Calculated properties

## cubic ThB12 [Fm-3m, no. 225]
the Boltzmann equation for a metal (on r²SCAN's electron-phonon coupling, with PBEsol's spin-orbit correction) results
electron λ_mfp (300 K, r2SCAN, any SOC correction applied): 24.3 nm
phonon-limited electrical resistivity at 300 K (r2SCAN, including any spin-orbit correction): 6.09 μΩ-cm
r2SCAN square-wire resistivity ρ (w = 8 nm, T = 300 K, any SOC correction included): 15.6 μΩ-cm
Drude relaxation time at 300 K (r2SCAN, with any spin-orbit correction): 23.4 fs
maximum-to-minimum directional resistivity ratio from r2SCAN with any spin-orbit coupling correction: 1.00
minimum over directions of the phonon-limited resistivity ρ at 300 K (r2SCAN, with SOC correction if any): 6.09 μΩ-cm

## Ga4SbP3 [Amm2], (010) surface
r²SCAN+rVV10 results
surface formation energy: 0.97 J m-2

## Ba2SrY2Cu2PtO10 [C2/m]
r²SCAN+U results
mass density: 6.73 g/cm^3
E_hull (compound itself excluded from the hull): -7 meV per atom

## SrMg2F6 [P-31m], (10-11) surface
r2SCAN results
surface formation energy: 0.61 J m-2

## orthorhombic YAlSe3 [Pnma, no. 62]
r2SCAN results
calculated bandgap energy: 0.98 eV

## (211)-oriented cubic V6CoNi surface [Pm-3, no. 200], no spin
r2SCAN results
work function Φ: 4.15 eV

## rhombohedral HgGa4Sb4Te [R3m, no. 160]
r2SCAN results
bulk modulus B: 50 GPa

## (02-1)-oriented triclinic Ag3Au2 surface [P-1, no. 2]
r2SCAN results
work function Φ: 4.68 eV

## orthorhombic Nd4ZnTe3 [Cmmm, no. 65]
r²SCAN+rVV10 results
ΔEf: -1.36 eV/atom

## tetragonal NdSeF [P4/nmm, no. 129]
r2SCAN results
ΔEf: -3.24 eV/atom

## (20-1)-oriented monoclinic ZnInGeAs3 surface [Cm, no. 8]
r2SCAN results
surface formation energy: 0.67 J m-2

## orthorhombic Gd5Y3O12 [I2_12_12_1, no. 24]
r2SCAN results
cell volume per atom: 15.4 Å3/atom

## orthorhombic GeAsSe [Pnna, no. 52]
r2SCAN results
ε_inf: 8.71

## tetragonal HgGaAlSe4 [I-4, no. 82]
HSE06+D3 results
calculated direct gap Eg^dir: 2.15 eV
mass density: 5.91 g/cm^3
E_hull (compound itself excluded from the hull): 4 meV per atom

## orthorhombic Sr3Fe2O5 [Immm, no. 71]
r2SCAN results
wavenumber of the lowest optical phonon at the Γ point: 83 cm-1

## Lu2Si2O7 [P43212]
r2SCAN results
net magnetic moment μ: 0.00 Bohr magnetons per atom

## monoclinic Mn3Pd7 [C2/m, no. 12]
r2SCAN results
cell volume per atom: 14.9 Å3/atom

## hexagonal Nd3AgSiS7 [P6_3, no. 173]
r2SCAN results
ΔEf: -1.77 eV/atom

## tetragonal AgCu2AsTe4 [I-4, no. 82], temperature: 300
r²SCAN+rVV10 results
remark: without scattering by electrons; metallic, and in good metals electrons carry most of the heat; the lattice part leaves out scattering by electrons, so may be too high
κL along the highest-κ direction at 300 K (r2SCAN, BTE): 2.21 W/(m·K)
isotropic average of the lattice thermal conductivity tensor at 300 K without isotopic disorder (phonon Boltzmann equation, r2SCAN meta-GGA): 2.12 W/(m·K)
r2SCAN phonon thermal conductivity in the a direction at 300 K from Boltzmann transport theory: 2.21 W/(m·K)
b-axis κl at T = 300 K obtained by solving the BTE with the r²SCAN functional: 2.21 W/(m·K)
lattice thermal conductivity along the c axis at 300 K (BTE, r2SCAN): 1.88 W/(m·K)

## tetragonal CaIn2Bi [P4mm, no. 99]
r²SCAN+rVV10 results
net magnetic moment μ: 0.00 Bohr magnetons per atom

## EuGe2-type CaSi2
r2SCAN results
mass density: 2.49 g/cm^3
E_hull (compound itself excluded from the hull): 20 meV per atom
cohesion energy: 4.22 eV/atom
DOS at EF: 0.16 per eV per atom
expt.: CaSi2 (C12, R-3m): density = 2.5 g/cm³

## triclinic Ba4VN4 [P-1, no. 2]
r²SCAN+rVV10 results
shear modulus: 17 GPa
E: 44 GPa

## ZrAs2 [Pnma]
r2SCAN results
majority-minus-minority spin polarisation of the current: 0.00 %
smallest principal plasma frequency: 1.14 eV
largest principal value of the plasma frequency tensor: 2.09 eV
ρ0λ: 76.5 10⁻¹⁶ Ω m²
ρλ along the best axis: 49.5 10⁻¹⁶ Ω m²
ρ × λ (worst-case axis): 155.7 10⁻¹⁶ Ω m²

## hexagonal Sr3GaN3 [P6_3/m, no. 176], bands: hse06, direction: fastest, kelvin: 300, field: 300, length: 50, mass: 0.5
ensemble Monte Carlo (on r²SCAN's valleys corrected by HSE06, with an input set by hand) results
remark: with an input chosen by hand
maximum of the electron velocity–field curve: 1.19 10⁷ cm/s
field required for 90% of maximum electron velocity: 310 kV/cm
field Ep at the maximum of the electron velocity-field characteristic: 460 kV/cm
drop in electron drift velocity from its peak to its value at twice the peak field: 27 %
electron vd (300 kV/cm): 1.06 10⁷ cm/s
average electron energy at 300 kV/cm: 0.118 eV

## (0001)-oriented rhombohedral Sc2GeI2 surface [R-3m, no. 166]
r²SCAN+D4 results
surface formation energy: 0.10 J m-2

## CdMnAl4Se8 [P-4]
r²SCAN+rVV10 results
shear modulus: 21 GPa
E: 55 GPa

## orthorhombic KTa2Te4 [Pmm2, no. 25]
r²SCAN+rVV10 results
cell volume per atom: 30.9 Å3/atom

## Au4Mo5O17 [P-1]
HSE06 results
ΔEf: -1.35 eV/atom

## tetragonal YVO4 [I4_1/amd, no. 141]
the Bethe-Salpeter equation for an X-ray absorption spectrum (on r²SCAN's bands) results
X-ray absorption cross section at the first maximum of the oxygen K edge from the Bethe–Salpeter equation: 2.03 Mb

## orthorhombic Ti3SnO8 [Cmmm, no. 65]
PBE0 results
calculated direct gap Eg^dir: 4.18 eV
mass density: 5.04 g/cm^3
E_hull (compound itself excluded from the hull): 47 meV per atom

## tetragonal Y4GeS3 [I4/mmm, no. 139]
r2SCAN results
shear modulus: 59 GPa
E: 145 GPa

## cubic ZrNi4Zn [F-43m, no. 216]
r²SCAN, with independent particles results
thin-film extinction coefficient (k) at λ = 248 nm: 2.69
248 nm refractive index (RI) of the film: 1.87